Simulation summary

Task: estimate the DFT-r2SCAN result for Y₂Fe₂Si₂B (C2/m).
Answer: electrons per atom (filled shells, B 2p) 2.5 and band centre from the Fermi level (filled shells, B 2p) -2.61 eV

Task: estimate the DFT-r2SCAN result for ScPt₅Ga (P4/mmm) (remark: metallic, and in good metals electrons carry most of the heat).
Answer: bulk over shear modulus 2.42, longitudinal sound speed 4.38 km/s, transverse sound speed 2.26 km/s, mean sound speed 2.53 km/s, Debye temperature 298 K and minimum lattice thermal conductivity 0.78 W/(m K)

Task: estimate the r2SCAN+rVV10 shifted to the HSE06 gap result for CsLiScBr₅ (C2/c).
Answer: onset of direct absorption at 1 per μm 4.40 eV, calculated onset above band gap 0.13 eV, onset of direct absorption at 10 per μm 4.63 eV, direct absorption at 589 nm 0.00 per μm and efficiency of an ideal solar cell 0.5 μm thick by direct absorption 0.0 %

Task: estimate the DFT-r2SCAN result for SrMoON2 (P21/c).
Answer: energy above hull 6 meV/atom, cohesive energy 5.43 eV/atom and density 5.74 g/cm³

Task: estimate the DFT-r2SCAN result for Y₃Mg₂RhIr₂In (Amm2) (remark: metallic, and in good metals electrons carry most of the heat).
Answer: bulk over shear modulus 2.94, longitudinal sound speed 4.23 km/s, transverse sound speed 2.05 km/s, mean sound speed 2.30 km/s, Debye temperature 249 K and minimum lattice thermal conductivity 0.61 W/(m K)

Task: estimate the DFT-r2SCAN result for Mg₂RhAg (P4/mmm).
Answer: field gradient Vzz (Mg) 1.13 ×10²¹ V/m², field gradient's asymmetry (Mg) 0.81, quadrupole coupling size (Mg) 5.44 MHz, highest NQR line (Mg) 1.48 MHz, field gradient Vzz (Rh) -3.95 ×10²¹ V/m² and field gradient's asymmetry (Rh) 0.00

Task: estimate the r2SCAN+U result for Zn2VO(PO4)2 (I4cm).
Answer: mean Bader charge (Zn) 1.45 e, mean Bader charge (V) 2.14 e, mean Bader charge (P) 3.89 e and mean Bader charge (O) -1.42 e

Task: estimate the r2SCAN+rVV10 result for Ba₆Sn₂OS (Fm-3m).
Answer: electrons per atom (filled shells, Ba 5p) 5.9, band centre from the Fermi level (filled shells, Ba 5p) -14.46 eV, electrons per atom (filled shells, Sn 5s) 1.7, band centre from the Fermi level (filled shells, Sn 5s) -6.40 eV, electrons per atom (filled shells, Sn 5p) 4.2 and band centre from the Fermi level (filled shells, Sn 5p) -1.09 eV

Task: estimate the r2SCAN shifted to the HSE06 gap result for BiP₃O₉ (C222₁).
Answer: refractive index at 589 nm (along a) 1.74, refractive index at 589 nm (along b) 1.73 and refractive index at 589 nm (along c) 1.72

Q: What does DFT-r2SCAN give for YAg3Al2 (Cmcm)?
A: The mean Bader charge (Y) is 1.69 e, the mean Bader charge (Ag) is -1.24 e and the mean Bader charge (Al) is 1.02 e.

Q: What does DFT-r2SCAN give for BaIr₂In₉ (P6/mmm)?
A: The electrons per atom (filled shells, In 5p) is 2.1 and the band centre from the Fermi level (filled shells, In 5p) is -3.58 eV.

Task: estimate the DFT-r2SCAN result for Y3SbP2 (P-3m1).
Answer: unscreened plasma energy of free electrons 2.42 eV, least unscreened plasma energy over polarisations 2.02 eV, lowest plasmon 15.85 eV, sunlight absorbed by an opaque piece 63 %, daylight through a 10 nm film 34 % and width of hyperbolic range 0.00 eV

Task: estimate the DFT-HSE06 result for BaPdPb₂Sn (I4mm).
Answer: calculated band gap 0.0 eV

Task: estimate the DFT-r2SCAN result for Y₃Zn₈In (R3m).
Answer: plasma frequency 3.53 eV, rms Fermi velocity 4.14 ×10⁵ m/s, resistivity times mean free path 18.0 ×10⁻¹⁶ Ω m², lowest plasma frequency 2.50 eV, highest plasma frequency 3.95 eV and resistivity times mean free path along best axis 14.9 ×10⁻¹⁶ Ω m²

Q: What does DFT-r2SCAN give for Sc₂Co₁₂Si₇ (P-6)?
A: The electrons per atom (filled shells, Sc 3d) is 1.9, the band centre from the Fermi level (filled shells, Sc 3d) is -2.47 eV, the electrons per atom (filled shells, Co 3d) is 8.0, the band centre from the Fermi level (filled shells, Co 3d) is -2.07 eV, the electrons per atom (filled shells, Si 3p) is 3.1 and the band centre from the Fermi level (filled shells, Si 3p) is -4.14 eV.

Task: estimate the DFT-r2SCAN result for YIrAl₄ (Pmma).
Answer: unscreened plasma energy of free electrons 2.60 eV, least unscreened plasma energy over polarisations 2.53 eV, lowest plasmon 16.30 eV, sunlight absorbed by an opaque piece 44 %, daylight through a 10 nm film 15 % and width of hyperbolic range 0.00 eV

Q: What does r2SCAN+rVV10 give for HgIn₄Te₂Se (P2/m)?
A: The states at Fermi level with spin-orbit coupling is 0.38 per eV per atom.

Q: What does r2SCAN+rVV10 give for AuICl4 (C2/c)?
A: The nearest neighbours (Au–Cl) is 2.28 Å and the nearest neighbours (I–Cl) is 2.55 Å.

Task: estimate the DFT-r2SCAN result for Sc₆In₂C (Fm-3m).
Answer: site moments (Sc) 0.11 μB and site moments (C) -0.06 μB

Task: estimate the DFT-r2SCAN result for Mg3Rh3In2 (Pmmm) (remark: metallic, and in good metals electrons carry most of the heat).
Answer: bulk over shear modulus 2.18, longitudinal sound speed 4.85 km/s, transverse sound speed 2.59 km/s, mean sound speed 2.89 km/s, Debye temperature 337 K and minimum lattice thermal conductivity 0.85 W/(m K)

Q: What does r2SCAN+rVV10 give for CsGaGeSe₃ (Cmcm)?
A: The field gradient Vzz (Cs) is 6.78 ×10²¹ V/m², the field gradient's asymmetry (Cs) is 0.31, the quadrupole coupling size (Cs) is 0.563 MHz, the highest NQR line (Cs) is 0.119 MHz, the field gradient Vzz (Ga) is -6.81 ×10²¹ V/m² and the field gradient's asymmetry (Ga) is 0.32.

Q: What does DFT-r2SCAN give for LaMo₆S₈ (R-3)?
A: The shear modulus is 45.7 GPa, the Young's modulus is 117 GPa, the Poisson ratio is 0.28, the density is 5.71 g/cm³, the hydrostatic bulk modulus is 84.6 GPa and the universal anisotropy index is 0.61.

Task: estimate the r2SCAN+U shifted to the HSE06 gap result for CsFePO₄·6H₂O (Imm2).
Answer: refractive index at 589 nm (along a) 1.54, refractive index at 589 nm (along b) 1.55 and refractive index at 589 nm (along c) 1.55

Task: estimate the DFT-r2SCAN result for SrYPd₂P₂ (P-3m1).
Answer: permittivity at 633 nm (ε1) -0.04 and permittivity at 633 nm (ε2) 16